Compound, Space group, Functional, N(EF) [per eV per atom]
trigonal AsO2Pu2, "P-3m1, no. 164", r²SCAN, 0.84